Zn vacancy near the interface of amorphous HfO2 on amorphous InGaZn4O7, 2.2 Å from interface 1 on the amorphous InGaZn4O7 side by HISS (remark: one site in one model; a metastable level in HSE06; the glass itself may hold the carrier; the defect moves or rebonds away from this site; includes a wider rearrangement of the stack; the same calculation in HSE06 missed its lab check) -> E(+1/0) − E_V, with E_V of amorphous InGaZn4O7 2.42 eV
Ru(0001), with a quarter layer of O in hcp hollows (2×2), band of the bend of CH bonded to two C and Pt (mixed with the C-C stretch of CH bonded to two C and Pt; the highest in wavenumber of 7 such; one mode per cell) at the reacting site after the step Pt(MeCp)Me3 → Pt(MeCp)Me2* + Me*, 1.0 nm² cell by r2SCAN+rVV10 (remark: not checked against measurements; the product may have lower forms) -> surface-normal component of the infrared intensity per cell 0.0 km/mol
h-BN in P63/mmc, Al on B's site next to Si on B's site, at the measured lattice, charge 0, spin 1/2, about C1 symmetry, nucleus: Al with 4 N at 1.75 to 2.07 Å, part of the defect, 2.78 Å from the atom with the most spin by DD-PBE0 on HSE06 geometries (remark: the isotropic part lacks core polarization) -> isotropic hyperfine parameter a for ²⁷Al -3.88 MHz, ²⁷Al anisotropic hyperfine constant b (A∥ = a + 2b) 0.64 MHz
otherwise unpassivated InSb(110) surface, reaction Cl* + H* → HCl(g) (recombinative desorption) at two bonded surface atoms (In-Cl and Sb-H), 1.80 nm² surface cell by HSE06-D3(BJ)//r2SCAN+rVV10 (remark: r2SCAN+rVV10 missed its lab check on barriers) -> activation energy E_a 1.22 eV, reverse reaction barrier relative to the adsorbed product state 0.69 eV
fluorine-doped Zn2SnO4 (P4122) with F substituting on 1.56% of O sites (7.7×10²⁰ cm⁻³), periodic array of neutral dopants, site beside 3 Zn and 1 Sn, at the undoped r2SCAN lattice, site symmetry 1, no SOC by TASK on r2SCAN geometries (remark: the same calculation in HSE06 missed its lab check; another form is close in energy, and other methods may prefer it) -> optical effective mass for E ∥ c (pure host, rigid bands, equal electron count) 0.421 m_e, optical mass tensor component normal to c for undoped host bands rigidly filled to the same electron density 0.414 m_e
SiO2/Si(001) under 1.5% biaxial compressive strain, Si atom (bonded to 4 O at 1.61 to 1.62 Å; bonded to the added O; 3.4 Å into the amorphous SiO2 from the interface) at interstitial O (charge -1; spin moment 1 μB; 4.1 Å into the amorphous SiO2 from the interface) in a stack by HSE06 (remark: one small model of the interface; includes a wider rearrangement of the stack; atoms move off their sites; a lower structure may be missing) -> net charge on Si from ground-state IAO population analysis 1.83 e
a Ge dangling bond (backed by three O) near the interface of nitrided GeO2 on Ge(001), 5.1 Å into the amorphous GeO2 from interface 1, total charge 0, reaction: Ge• + H2O → Ge-OH + H by RPBE (remark: one path at one site in one model; the released atom ends up bonded, not free; not checked against measurements) -> activation energy of the forward reaction 1.74 eV, E_a,rev 1.40 eV, energy difference between final and initial states, E_f − E_i 0.34 eV
amorphous In-Ga-Zn-O (In:Ga:Zn = 1:4:1), O atom (bonded to 2 Ga and 1 Zn; 3.30 Å from the defect) at an O vacancy holding one H (charge +1; as H on metal; the missing O was bonded to 2 Ga and 1 Zn; nearest metals Ga at 1.7 Å, Ga at 2.2 Å, Zn at 2.7 Å, Ga at 2.9 Å and Ga at 3.5 Å) by r2SCAN (remark: such values missed their lab check; a learned potential made the glass) -> nuclear quadrupole coupling constant C_Q of ¹⁷O 3.22 MHz, asymmetry parameter η of the electric field gradient tensor 0.33
aqueous conversion of [Fe(CH2N5)2(H2O)4] (octahedral, quintet, ligand bound by 2 ring N) to [Fe(CH2N5)(CH3N5)(OH)(H2O)2] (trigonal bipyramidal, quintet, ligand bound by 2 ring N, protonated at ring N), balanced by liquid water; ligand, in any protonation state: 5-aminotetrazolate by LC-ωPBE-D3(BJ)/SMD//B3LYP-D4 with no outer waters (remark: not checked against measurements) -> change in standard Gibbs free energy at 25 °C 6.0 kJ mol⁻¹
rutile GeO2 in P4_2/mnm, Rh_Ge defect, charge +1, spin 1, about D2h symmetry, nucleus: O with 3 Ge at 1.88 to 1.91 Å, 3.45 Å from the atom with the most spin, mean of 4 alike by HSE06 -> ¹⁷O A-tensor eigenvalue of smallest magnitude -0.70 MHz, principal component of A(¹⁷O) with the second-largest magnitude -1.58 MHz, largest-magnitude principal value of the ¹⁷O hyperfine tensor -2.87 MHz, A_iso^core(¹⁷O) 0.51 MHz
Si3H8* + Cl* → SiH3SiH2SiH2* + HCl* over Si/Ti-terminated C54-TiSi2(131), axes labelled so that a < b < c by r2SCAN+rVV10//rev-vdW-DF2 (remark: the same calculation in rev-vdW-DF2 missed its lab check; close to its periodic image, so may depend on the cell's size; a reactant or product has no intact minimum) -> activation barrier from reactants adsorbed at infinite separation 2.26 eV
amorphous InGaO_x (In/Ga = 3/1), O atom (bonded to 4 In; 3.16 Å from the defect) at an O vacancy (charge 0; the missing O was bonded to 3 In and 1 Ga; nearest metals Ga at 1.6 Å, In at 2.0 Å, In at 2.3 Å, In at 2.7 Å and Ga at 3.4 Å) by r2SCAN (remark: not checked against measurements; a learned potential made the glass; it may ionize in a larger cell; with the core hole its sign may differ) -> initial-state O 1s core-level shift (CLS) from the mean O binding energy in the defect-free film 0.24 eV, O 1s BE shift (initial state only, same atom, defective minus pristine) 0.01 eV
elementary step Al(CH3)2Cl* → Al(CH3)Cl* + CH3* over the Al termination of RuAl(100) in the presence of preadsorbed fluorine (13.0 atoms/nm²), surface cell area 1.07 nm² by harmonic transition-state theory on rev-vdW-DF2 (remark: this method missed its lab check on clean surfaces' barriers; the barrier may be too high, as the path starts above the reactants' lowest state; the surface itself rearranges; the layer rearranges into a higher form than its reference, and a lower one may exist; any barrier to entering the layer is left out; may be too fast, as any rise to the separated fragments isn't counted) -> log10 of the reactive sticking coefficient at 300 °C, neglecting site blocking by the layer -0.7
Cl diffusion along the coincidence interface of Mo(110) with Ru(0001), matched at 15:16 surface cells, rotated by 24.7°, Ru strained by 3% and 0.9% by PBEsol (remark: the same calculation in r2SCAN missed its lab check; an idealized interface) -> relative stability of substitutional Cl (energy above the lowest-energy Cl state there) 0.00 eV, relative energy of the substitutional Cl–vacancy pair on Mo sites, referenced to the most stable Cl state there 1.43 eV, ΔE of the Cl interstitial or interstitialcy vs. the most stable Cl configuration there 1.75 eV
orthorhombic antipolar ZrO2 (space group No. 61, Pbca) containing cerium on 12.5% of its cation sites, epitaxial constraint: polar phase (111), biaxial strain +2%, orientation of lowest energy for this phase, 1 SQS, Zr28Ce4O64 by LDA (remark: not checked against measurements) -> pseudocubic short-axis length 5.102 Å, median of the three pseudocubic lattice parameters 5.124 Å, maximum pseudocubic lattice parameter 5.280 Å
wurtzite GaN in P63mc, B on Ga's site next to interstitial N, charge -1, Cs symmetry, local vibrational mode: the 8th highest of 10, in a phonon gap by r2SCAN -> mode kinetic energy fraction on the defect B 0.55, fraction of the mode's kinetic energy on one N atom 1.70 Å from the defect B atom 0.12, fraction of the mode's kinetic energy on one N atom 1.69 Å from the defect B atom 0.11, fraction of the mode's kinetic energy on a nearby N atom 0.02, angle between the c axis and the displacement of the defect B atom 86 °
amorphous InGaO_x (In/Ga = 1/5), O atom (bonded to 1 In and 2 Ga; 2.89 Å from the defect) at an O vacancy (charge 0; the missing O was bonded to 3 Ga; nearest metals Ga at 1.4 Å, Ga at 1.6 Å, Ga at 2.8 Å, Ga at 3.2 Å and Ga at 3.4 Å) by r2SCAN (remark: such values missed their lab check; a learned potential made the glass; the sign means little, as η is near 1) -> nuclear quadrupole coupling constant C_Q of ¹⁷O 4.68 MHz, asymmetry parameter η of the electric field gradient tensor 0.91
OH⁻ attack on an In(OH)2(H2O)-PH2 cluster representing InP with In–P bond rupture in aqueous medium, no explicit water beyond the model, etchant concentration 1 mol·L⁻¹, hydrolysis mechanism by r2SCAN-D4/SMD//B3LYP-D4 (remark: this method missed its lab check; the metal has fewer neighbors than in many solids, so may react far more easily than its film; the metal may hold too few waters; with so few waters the barrier may be far off; ωB97M-V's barriers on metals are below measured ones) -> largest free energy barrier at 25 °C measured from the reactants or any preceding minimum 100.0 kJ mol⁻¹, decadic logarithm of the Eyring–Polanyi rate per bond in s⁻¹ at 25 °C with etchant at 1 mol dm⁻³ -4.7
amorphous In-Ga-Zn-O (In:Ga:Zn = 1:1:4), 12 In atoms, pristine, quenched model 6 by LAK on r2SCAN geometries (remark: such values missed their lab check, which had only other elements; a learned potential made the glass) -> average magnitude of the ¹¹⁵In quadrupole coupling constant C_Q over all In atoms 233 MHz, ¹¹⁵In QCC C_Q (mean magnitude over the 7 atoms with an oxygen coordination number of 5) 223 MHz, ¹¹⁵In QCC C_Q (mean magnitude over the 4 atoms with an oxygen coordination number of 6) 240 MHz
amorphous silicon oxycarbide with 9% C and no H (modelled as Si42C10O64), reaction Si-O + CH3OH → Si-OCH3 + H-O of one molecule with one Si-O bond, lowest found in a search over such bonds by rev-vdW-DF2 on r2SCAN+rVV10 geometries (remark: the same calculation in r2SCAN+rVV10 missed its lab check on reaction energies; the glass is a bond-switching model) -> E(product) − E(empty glass) − E(free molecule) -1.41 eV
H_i defect in amorphous In-Ge oxide, cation ratio In:Ge = 5:1, 155-atom supercell, sample 6, E_F at the CBM, referenced to ½H2 by HSE06 (remark: a learned potential made the glass; the activation energy is too high, to judge by measurements on In-Ga-Zn oxides) -> formation plus migration energy for long-range diffusion, from the lowest-energy site, charge state +1 -0.21 eV
SiCl(CH3)3 + CH3CH2OH → Si(CH3)3(OCH2CH3) + HCl (gas-phase protonolysis) by transition-state theory with Eckart tunneling on ωB97M-V//ωB97X-D3(BJ) (remark: this method missed its lab check on rates) -> log10 of the bimolecular rate constant in cm³/(molecule·s) at 100 °C (high-pressure limit) -27.9, log10 of the bimolecular rate constant in cm³/(molecule·s) at 200 °C (high-pressure limit) -25.2, log10 of the bimolecular rate constant in cm³/(molecule·s) at 300 °C (high-pressure limit) -23.5, log10 of the bimolecular rate constant in cm³/(molecule·s) at 400 °C (high-pressure limit) -22.2
Hf0.5Zr0.5O2 in the tetragonal P42/nmc structure with Tm replacing 12.5% of the cations, charge-balanced by vacancies on 3.12% of the O sites, no applied stress, one SQS realization with cell contents Hf14Zr14Tm4O62 by r2SCAN+rVV10 (remark: the tetragonal cell is distorted, and is tetragonal only on average) -> mean Born dynamical charge of Tm 3.96 e, mean Born dynamical charge of Hf 5.26 e, mean Born dynamical charge of Zr 5.34 e, mean Born dynamical charge of O -2.65 e
pristine W(110), N atom (bonded to 2 C and Si) of intact adsorbed SiH3(NiPr2), coverage 0.88 × 10¹⁴ cm⁻² by RPBE ΔSCF on r2SCAN+rVV10 geometries (remark: not checked against measurements; partly dissociated, with a bond stretched by over 18%; at best metastable, as a reacted form is lower) -> ΔBE(N 1s) vs. N bonded to 2 C and Si in SiH3(NiPr2)(g) (adsorbate-free surface work function added) -0.85 eV